{"compound": "free-standing (010) slab of monoclinic (P21/c) HfO2 with 6 cation layers", "system": "HF adsorbed on both faces, 2 per 26 Å² on each", "method": "r2SCAN+rVV10", "remark": "not checked against measurements; sensitive to the arrangement of H; the k-mesh can miss a band edge", "ionisation energy I (mean of top and bottom faces) [eV]": 7.64, "depth of the conduction band minimum below the vacuum level, averaged over both faces [eV]": 2.90, "calculated energy gap (counting any surface states) [eV]": 4.74}
{"compound": "AlMe2Cl adsorbed on InP(100)-(2×2), ending in P dimers with one H each", "system": "coverage 0.72 per nm², reacted: split into AlCH3Cl (on P) and CH3 (on P), 1 Al-C bond opened", "method": "HSE06-D3//r2SCAN+rVV10", "remark": "not checked against measurements; counts from the monomer, though the vapour can be largely dimers; other products may be lower", "adsorption energy with surface reaction, referenced to the gas-phase molecule (exothermic negative) [eV]": -2.41}
{"compound": "α-cristobalite SiO2(101) with 4.9 single silanols per nm²", "system": "reaction O-H* + AlMe2Cl → O-AlMeCl* + CH4 (first ligand exchange), 1.63 nm² cell", "method": "HSE06-D3(BJ)//r2SCAN+rVV10", "remark": "r2SCAN+rVV10 missed its lab check on barriers", "activation energy from the adsorbed state [eV]": 0.70, "TS energy vs. separated reactants [eV]": -0.79, "Eb,rev referenced to the adsorbed products [eV]": 2.16}
{"compound": "gas-phase dissociative ionization e⁻ + disilazane → SiH3NH⁺ (rearranged) + SiH3 + 2 e⁻", "method": "PBE0-D3(BJ)//ωB97X-D3(BJ)", "remark": "not checked against measurements", "thermochemical threshold Eth(0 K) [eV]": 10.33}
{"compound": "gaseous butanethiol (BuSH)", "system": "C atom (bonded to 3 H and C), gas phase, single molecule", "method": "HSE06 ΔSCF on r2SCAN+rVV10 geometries", "carbon 1s ionisation energy referred to the vacuum level and calibrated against one measured line [eV]": 290.65, "carbon 1s core-electron binding energy shift (ΔCEBE) from C bonded to 4 H in gaseous CH4 [eV]": -0.19}
{"compound": "gas-phase reaction Ir(hfac)(cod) + H2 → IrH(cod) + Hhfac", "system": "cod: 1,5-cyclooctadiene, hfac: hexafluoroacetylacetonato", "method": "transition-state theory on ωB97M(2)//PBE0-D3(BJ)", "remark": "not checked against measurements; the saddle lies below the separated products; oxidative addition wasn't searched", "decadic logarithm of the rate per molecule (s⁻¹) at T = 200 °C with 100 Pa of the co-reactant": -13.2, "decadic logarithm of the rate per molecule (s⁻¹) at T = 300 °C with 100 Pa of the co-reactant": -8.9, "decadic logarithm of the rate per molecule (s⁻¹) at T = 400 °C with 100 Pa of the co-reactant": -5.9}
{"compound": "O on the clean (-111) surface of monoclinic ZrO2", "system": "adsorbate density 0.75 nm^-2", "method": "RPA+rSE@PBEsol//r2SCAN+rVV10", "remark": "not checked against measurements", "adsorption energy, negative when adsorption is favourable [eV]": -2.67}
{"compound": "gas-phase dissociative ionization e⁻ + GeH(NMe2) → GeH⁺ + NMe2 + 2 e⁻", "method": "r2SCAN-D4//ωB97X-D3(BJ)", "remark": "not checked against measurements", "thermochemical threshold Eth(0 K) [eV]": 11.18}
{"compound": "wurtzite Al0.75Sc0.25N with 8.33% Y on the cation sublattice", "system": "(0001)-oriented film at +1% biaxial strain, single Al32Sc12Y4N48 special quasirandom structure", "method": "LDA", "remark": "not checked against measurements", "√(C33^D/ρ) [km/s]": 8.37}
{"compound": "MgCl2(10-14) facet", "system": "reaction Mg* + 2 Cl* + C2H6(g) → Mg vacancy + MgCl(C2H5)(g) + HCl(g) at a top Mg atom (originally bonded to 5 Cl), 1.56 nm² surface cell", "method": "rev-vdW-DF2//r2SCAN+rVV10", "remark": "r2SCAN+rVV10 missed its lab check on which materials etch", "energy of the overall reaction per atom removed [eV]": 5.30}
{"compound": "gas-phase dissociation Ti(NEt2)⁺ (rearranged) → Ti + NEt2⁺ (rearranged)", "method": "ωB97M-V//ωB97X-D3(BJ)", "remark": "not checked against measurements; a ground state's spin is unsure", "D(0 K) [eV]": 2.29}
{"compound": "amorphous In-Ga oxide (In:Ga = 1:2)", "system": "O atom (bonded to 2 In and 1 Ga; 3.87 Å from the defect) at an O vacancy holding one H (charge -1; as H on metal; the missing O was bonded to 2 In and 2 Ga; nearest metals Ga at 1.9 Å, Ga at 2.4 Å, In at 2.5 Å, In at 2.6 Å and In at 2.7 Å)", "method": "r2SCAN", "remark": "such values missed their lab check; a learned potential made the glass; metals trap two of the electrons, and in HSE06 such forms are almost never as stable as charge +1", "¹⁷O C_Q [MHz]": 5.79, "electric field gradient asymmetry parameter": 0.55}